DFT results

tetragonal indium gallium phosphide InGa2P3 [I-4m2, #119], +2.25% shear deformation between [100] and [001] | PBEsol | directional harmonic mean hole mass ⟨1/m_h*⟩⁻¹: 0.184 m0 | strain energy E_s: 1.928 meV per atom | shearing stress: 1.265 GPa
orthorhombic barium silicide BaSi [Cmcm, #63], external pressure of 0.5 GPa | r2SCAN (remark: doubtful) | average electron speed at the Fermi level: 3.284 10⁵ m/s
Au [Fm-3m] | rVV10 | elastic stiffness coefficient c44: 26.35 GPa | Poisson's ratio ν_H in the Hill approximation: 0.437 | speed of sound (longitudinal, polycrystalline): 2.996 km/s | shear sound speed (polycrystalline): 1.004 km/s | Debye temperature from elastic constants: 128.8 K; vs experiment: C44 = 41.95 GPa (single crystal, 293 K, adiabatic), Poisson's ratio = 0.42 (fcc, as drawn), longitudinal speed of sound = 3.355 km/s (cubic, 0 K), transverse speed of sound = 1.194 km/s, Debye temperature = 165 K (fcc, 0 K, calorimetric)
orthorhombic W-Nb compound W2Nb [Fmmm, #69] | LDA | electronic DOS in a window of about ±0.2 eV centered on the Fermi energy: 0.459 states/eV per atom | average electron speed at the Fermi level: 7.973 10⁵ m/s
LaYH6O6 [P-6], +2.4% biaxial strain in the (0001) plane | r2SCAN | volume per atom: 9.6 A^3/atom
BiSbSeTe2, two-dimensional crystal, ΔL/L_0 = +3.2% along the in-plane direction orthogonal to a shortest lattice vector, other dimensions clamped | RPBE+D3 | effective mass of electrons: 0.10 m0
Ge3HfO8 [Immm], -0.75% uniaxial strain along [010] | PBEsol | lattice parameter along the a axis: 5.985 angstrom | lattice parameter b: 6.297 angstrom | c: 6.483 angstrom | volumetric mass density: 7.128 g/cm3 | ⟨d_NN⟩: 1.909 angstrom | shortest center-to-vertex distance in the O coordination polyhedron: 1.877 angstrom
trigonal Ti4SnC3Ge2 [P3m1, #156] | PET-MAD-S 1.6 (machine-learned potential) | elastic stiffness coefficient c11: 129.3 GPa | elastic stiffness coefficient c12: 88.87 GPa | elastic stiffness coefficient c13: 93.64 GPa | elastic stiffness coefficient c33: 210.2 GPa | elastic stiffness coefficient c44: -140.3 GPa
orthorhombic In3NAs2 [Imm2, #44] | PBEsol | E_form: -0.04 eV per atom
CuPt-ordered InAs0.5Sb0.5, +0.75% (10-10) biaxial strain | PBEsol | volume per atom: 31.7 A^3/atom
cubic ZrHfSrBaO6 [F-43m, #216] | PBE | E_form: -3.43 eV per atom
hexagonal Cu4As2Se [P-6m2, #187] | HSE03 | theoretical VBM–CBM gap: 0.00 eV